Simulation summary

rev-vdW-DF2//r²SCAN+rVV10 run on atomic H adsorbed on Si0.5Ge0.5(100)-(2×1), with one H on each dimer atom, coverage 0.82 per nm² (remark: not checked against measurements; one random arrangement of the alloy; a bond of the surface opens) finished: binding energy to the surface (negative if bound) = -1.59 eV, adsorption energy referenced to half a gas-phase H₂ molecule = 0.84 eV
r²SCAN+rVV10 run on one Y atom on free-standing graphene with a divacancy whose 4 rim atoms each carry one H, where it lands finished: net Bader charge of Y = 1.77 e, Y magnetic moment (Hirshfeld) = 0.00 μ_B, total magnetic moment = 0 μ_B, shortest Y–H distance d_min = 2.27 angstrom, shortest Y–C distance d_min = 2.36 angstrom
one-shot HSE06 on r²SCAN+rVV10 orbitals and geometries run on a free-standing (001) film of 6 cation layers cut from anatase (I41/amd) TiO2, 2×2 cell, with 3 × (O replaced by 2 F) on each face per 57 Å² cell (remark: this method missed its lab check; the k-mesh can miss a band edge) finished: average bulk-referenced IP of the two surfaces = 9.67 eV
harmonic transition-state theory on rev-vdW-DF2 run on splitting of surface-bound BF into adsorbed boron and fluorine atoms on Ir(211) (remark: this method missed its lab check on barriers; the barrier may be too low, as DFT didn't follow the whole path) finished: log10 of the forward rate constant in s⁻¹ at 200 °C = -4.8, log10 of the forward rate constant in s⁻¹ at 300 °C = -1.8, log10 of the forward rate constant in s⁻¹ at 400 °C = 0.4, log10 of the backward rate constant in site⁻¹ s⁻¹ at 300 °C and unit coverages = 6.5
DFT (r2SCAN) run on HfO₂ (P4₂/nmc, No. 137), substitutional Nb impurity at the Hf site finished: minimum Nb–O interatomic distance in charge state -1 = 2.14 angstrom, Δr(Nb) from the lattice site, q = -1 = 0.00 angstrom
rev-vdW-DF2 run on amorphous SiO2 with 4.1 OH per nm², band of the antisymmetric deformation of CH3 bonded to C (2 modes per cell) at the reacting site after the step O-H* + Si(nPr)(OMe)3 → O-Si(nPr)(OMe)2* + MeOH, 1.5 nm² cell (remark: such values missed their lab check in r2SCAN+rVV10; one small patch, and a learned potential made the glass; the product may have lower forms) finished: harmonic vibrational frequency (intensity-weighted average) = 1446 1/cm
DD-RSH-CAM run on B-Nb₂O₅, substitutional C impurity at the O site, site 8f (2 × Nb, mean bond length 1.94 Å) (remark: this charge state isn't settled) finished: minimum C–O interatomic distance in charge state +6 = 1.24 angstrom, Δr(C) from the lattice site, q = +6 = 1.96 angstrom, minimum C–O interatomic distance in charge state +4 = 1.25 angstrom, Δr(C) from the lattice site, q = +4 = 1.64 angstrom, minimum C–O interatomic distance in charge state +1 = 1.24 angstrom, Δr(C) from the lattice site, q = +1 = 0.97 angstrom
PBE0-D3(BJ)//ωB97X-D3(BJ) run on the gas-phase dissociation SiF(NHMe) → SiF + NHMe (remark: not checked against measurements) finished: ΔE_diss(0 K) = 4.26 eV
DFT (r2SCAN) run on NaCl(110) surface (Fm3̄m, No. 225), slab: 15.8 Å, cut: stepped, 2D cell: 5.60 Å × 7.92 Å (remark: may be a surface state) finished: energy to raise an electron from the highest filled state to the vacuum level = 6.92 eV
r²SCAN+rVV10 on r²SCAN geometries run on Ru (P63/mmc), cleavage through a sheet of interstitial N in the (0001) plane, 3.95 N per nm² or 1 per 4 primitive cells of the plane, neutral cell, cut between atomic planes 2.13 Å apart (remark: not checked against measurements) finished: change in unrelaxed cleavage energy per N atom with respect to the pristine crystal = -1.90 eV, σ_max of the rigid traction–separation curve (estimated at the r²SCAN peak position) = 39.2 GPa, relative change in maximum cleavage stress with respect to the pristine crystal, estimated at the separation where the r²SCAN traction peaks = -6.7 %
DD-PBE0 on HSE06 geometries run on 4H-SiC, B–O defect pair (B_C–Oᵢ), 4H polytype, charge 0, spin 1/2, on the hexagonal site of C, about Cs symmetry, nucleus: Si with 1 O at 1.63 Å and 3 C at 1.85 Å, 2.68 Å from the atom with the most spin (remark: this charge is never the stable one) finished: N↑ − N↓ in the atom's Voronoi cell = 0.018 electrons
r²SCAN-D4//ωB97X-D3(BJ) run on the gas-phase dissociative ionization e⁻ + Hf(iPr)Cl3 → HfCl3⁺ + iPr + 2 e⁻ (remark: not checked against measurements) finished: thermochemical onset at 0 K = 10.59 eV